With DFT (r2SCAN), we obtain for the (10-10) surface of Li4Ba in P63/mmc (ending in 2 Ba over 4 Li) an outward displacement of the outermost Ba atoms relative to the slab centre of -0.17 Å.

With r²SCAN+rVV10, we obtain for a monoclinic HgSn3SbP(10-1) slab in P2_1/m (outermost layer Hg, subsurface Sn and SnSb) an outward displacement of the outermost Hg atoms relative to the slab centre of 0.17 Å.

With r²SCAN+rVV10, we obtain for a monoclinic BaBi2(100) slab in P2_1/m (outermost layer Ba, subsurface Bi) an outward displacement of the outermost Ba atoms relative to the slab centre of -0.32 Å.

Calculations on the (0001) surface of CaMg2Ni9 in R-3m (ending in half a plane of Ni over Mg) with DFT (r2SCAN) yield an outward displacement of the outermost Ni atoms relative to the slab centre of -0.09 Å.

Calculations on a monoclinic Ti2Te3(10-1) slab in P2_1/m (outermost layer Te, subsurface Te and TiTe) with r²SCAN+rVV10 yield an outward displacement of the outermost Te atoms relative to the slab centre of -0.01 Å.

With DFT (r2SCAN), we obtain for a tetragonal MgPt5As(101) slab in P4/mmm (outermost layer a half-occupied layer of Pt, subsurface Pt and Pt) an outward displacement of the outermost Pt atoms relative to the slab centre of -0.28 Å.

With r²SCAN+rVV10, we obtain for an orthorhombic Ag2SnTeS2(110) slab in Cmc2_1 (outermost layer AgSnTeS, subsurface Ag) an outward displacement of the outermost Sn atoms relative to the slab centre of -0.56 Å, an outward displacement of the outermost Te atoms relative to the slab centre of 0.50 Å, an outward displacement of the outermost Ag atoms relative to the slab centre of -0.73 Å and an outward displacement of the outermost S atoms relative to the slab centre of -0.08 Å.

With DFT (r2SCAN), we obtain for the (103) surface of BaSr2O3 in Immm (ending in BaSr2O3 over BaSr2O3) an outward displacement of the outermost O atoms relative to the slab centre of -0.11 Å, an outward displacement of the outermost Sr atoms relative to the slab centre of -0.10 Å and an outward displacement of the outermost Ba atoms relative to the slab centre of 0.13 Å.

With DFT (r2SCAN), we obtain for the (3-2-12) surface of Sr6CaZr(BO3)6 in R-3 (ending in O over O) an outward displacement of the outermost O atoms relative to the slab centre of -0.66 Å.

Calculations on a monoclinic Na2CuV2O4F6·2H2O(001) slab in P2_1/c (outermost layer H, subsurface H and O) with DFT (r2SCAN) yield an outward displacement of the outermost H atoms relative to the slab centre of -0.35 Å.

With r²SCAN+rVV10, we obtain for the (011) surface of Ca(H2SO4)2(HSO4)2 in P-1 (ending in O (out of SO3) over H, SO2 (out of SO3) and O) an outward displacement of the outermost O atoms relative to the slab centre of 0.12 Å.

With r²SCAN+rVV10, we obtain for an orthorhombic Ba2HgS3(100) slab in Pnma (outermost layer Ba, subsurface S (out of HgS), Ba, S, Hg (out of HgS) and S) an outward displacement of the outermost Ba atoms relative to the slab centre of -0.28 Å.

Calculations on the (100) surface of Pt5SnSi in P4/mmm (ending in half a plane of Pt2Sn over Pt3Si) with DFT (r2SCAN) yield an outward displacement of the outermost Pt atoms relative to the slab centre of -0.23 Å and an outward displacement of the outermost Sn atoms relative to the slab centre of -0.17 Å.

Calculations on a cubic Pt3Al(111) slab in Pm-3m (outermost layer Pt3Al, subsurface Pt3Al) with DFT (r2SCAN) yield an outward displacement of the outermost Al atoms relative to the slab centre of -0.08 Å and an outward displacement of the outermost Pt atoms relative to the slab centre of -0.02 Å.

With DFT (r2SCAN), we obtain for a cubic TiS2(100) slab in Fd-3m (outermost layer TiS2, subsurface TiS2) an outward displacement of the outermost Ti atoms relative to the slab centre of -0.26 Å.

Calculations on the (110) surface of K2NaMoF6 in Fm-3m (ending in 2 F over K2NaMoF2) with r²SCAN+U yield an outward displacement of the outermost F atoms relative to the slab centre of -0.22 Å.

Calculations on the (310) surface of BaPt4Si4 in I4/m (ending in Si over Pt) with DFT (r2SCAN) yield an outward displacement of the outermost Si atoms relative to the slab centre of -0.18 Å.

With DFT (r2SCAN), we obtain for a trigonal CaCu2F9(01-12) slab in P321 (outermost layer CuF2, subsurface F) (remark: The electron affinity lies outside the usual range, so it may be wrong) an outward displacement of the outermost Cu atoms relative to the slab centre of -0.52 Å.

With DFT (r2SCAN), we obtain for a D019 MoCo3(0001) slab (outermost layer MoCo3, subsurface MoCo3) an outward displacement of the outermost Mo atoms relative to the slab centre of -0.12 Å and an outward displacement of the outermost Co atoms relative to the slab centre of -0.02 Å.

With r²SCAN+rVV10, we obtain for a tetragonal Ga2TeS2(110) slab in I4_1md (outermost layer Ga, subsurface a half-occupied layer of S and Te) an outward displacement of the outermost Ga atoms relative to the slab centre of -0.53 Å.

Calculations on an orthorhombic KCaBr3(001) slab in Pnma (outermost layer 2 Br, subsurface Br) with r²SCAN+rVV10 yield an outward displacement of the outermost Br atoms relative to the slab centre of -0.03 Å.

Calculations on an orthorhombic Hf2AlSi2(110) slab in Immm (outermost layer a half-occupied layer of Al, subsurface Si) with DFT (r2SCAN) yield an outward displacement of the outermost Al atoms relative to the slab centre of -0.12 Å.

Calculations on a cubic Ca3AuN(110) slab in Pm-3m (outermost layer a half-occupied layer of Ca, subsurface CaAuN) with DFT (r2SCAN) yield an outward displacement of the outermost Ca atoms relative to the slab centre of -0.35 Å.

With DFT (r2SCAN), we obtain for a monoclinic BaYAgO3(100) slab in P2_1/m (outermost layer Ba, subsurface O) an outward displacement of the outermost Ba atoms relative to the slab centre of -0.48 Å.

Calculations on a monoclinic Ca2(O2)F2(110) slab in C2/m (outermost layer F, subsurface Ca) with DFT (r2SCAN) yield an outward displacement of the outermost F atoms relative to the slab centre of -0.26 Å.

Calculations on the (10-1) surface of YFeSi2 in P21/m (ending in Si over Si and Fe) with DFT (r2SCAN) yield an outward displacement of the outermost Si atoms relative to the slab centre of -0.27 Å.

With DFT (r2SCAN), we obtain for the (112) surface of Mo2CoB2 in Immm (ending in B over Mo) an outward displacement of the outermost B atoms relative to the slab centre of -0.08 Å.

Calculations on the (31-1) surface of La2Si2O7 in C2/m (ending in Si over LaO) with DFT (r2SCAN) yield an outward displacement of the outermost Si atoms relative to the slab centre of -1.09 Å.

With r²SCAN+rVV10, we obtain for the (001) surface of Bi3O2Se3 in I4/mmm (ending in Se over Bi) an outward displacement of the outermost Se atoms relative to the slab centre of 0.04 Å.

With DFT (r2SCAN), we obtain for a tetragonal BeSe(001) slab in P4_2/mnm (outermost layer BeSe, subsurface BeSe) an outward displacement of the outermost Be atoms relative to the slab centre of -0.39 Å and an outward displacement of the outermost Se atoms relative to the slab centre of 0.10 Å.

Calculations on a double perovskite Ba2MnWO6(111) slab in Fm-3m (outermost layer a half-occupied layer of Mn, subsurface BaO3) with r²SCAN+U yield an outward displacement of the outermost Mn atoms relative to the slab centre of -0.44 Å.

Calculations on a monoclinic SrMo3O6(PO4)2(001) slab in P2_1/m (outermost layer O, subsurface O and O) with r²SCAN+U yield an outward displacement of the outermost O atoms relative to the slab centre of 0.05 Å.